Computed values

According to HSE06, Mg2InAl3O8 (C2/m) has a computed widest gap near the Fermi level of 5.333 eV and a computed gap between filled and empty levels of 5.333 eV.
According to r²SCAN+D3(BJ), As_P in AuPSe4 (P-1) (1-in-6 replacement) has a substitution energy of 0.59 eV.
At the HSE06 level, Hg_In in InAl6Sb7 (R3m) (1-in-4 replacement) (remark: doubtful: it includes the strain energy of another functional's geometry) shows a substitution energy of 0.87 eV.
According to LDA, a (10-10)-oriented Sc4Ag2InAl surface (R-3m) (7.0 Å slab) has a density of states within about 0.2 eV of the Fermi level of 1.054 states/eV per atom.
According to MS2, Y substituting for Sc (next to 1 C, 1 N and 4 O) in Sc4CNO2 (I4/mmm) (1 in 16) has a density of states within about 0.4 eV of the Fermi level of 0.192 states/eV per atom.
According to r²SCAN+rVV10, a (10-10)-oriented FrMnBr3 surface (P6_3/mmc) (19.8 Å slab) (remark: not the ground state) has a largest spin moment on one atom of 4.610 μB.
According to HSE06, a (001)-oriented Pb2RuBiO6 surface (P2_1/c) (12.5 Å slab) (remark: not the ground state) has an electron affinity of 3.83 eV.
At the PBEsol level, neutral V_Ti in Ti4MnSe8 (I-4m2) (vs. pure elements, 26 atoms/cell) shows a defect formation energy of 3.48 eV.
At the HSE06 level, K4InBr5 (I4/m) shows a lattice constant a of 10.56 Å, a lattice constant c of 6.666 Å, a density of 2.997 g/cm³, a mean distance to the nearest neighbour of 3.327 Å and a shortest distance between two atoms of 3.325 Å.
At the PBEsol+DMFT level, SrFe2P2 (I4/mmm) shows a largest lasting moment of a d shell in the paramagnet of 0.190 μB, a largest instantaneous moment of a d shell of 1.680 μB and a mass enhancement of the quasiparticles of 1.305.
According to r²SCAN, a (110)-oriented La4CSe3 surface (P2/c) (10.7 Å slab) has a density of states within about 0.2 eV of the Fermi level of 0.396 states/eV per atom.
According to r²SCAN, MoWP2O8F2 (P-1) (remark: doubtful: it includes the strain energy of another functional's geometry) has an energy of formation of -2.31 eV/atom.
At the BLYP level, S_O (next to 2 B) in YBO2Se (Cmc2_1) (1-in-12 replacement) (remark: doubtful: it includes the strain energy of another functional's geometry) shows a substitution energy of 4.03 eV.
According to r²SCAN+D3(BJ), neutral V_Cd (site 1 of 6) in ordered CdSe0.5Te0.5 (Pmm2) (vs. pure elements, 24 atoms/cell) has a defect formation energy of 3.73 eV.
At the PBEsol level, a (10-11)-oriented Pd3S2 surface (R32) (4.4 Å slab) shows a surface energy of 0.73 J/m2.
At the PBEsol level, Li_Ti (6-fold site) in Ti3C2Si MAX phase (dopant: Li, 5.56%) shows a density of states within about 0.4 eV of the Fermi level of 0.303 states/eV per atom.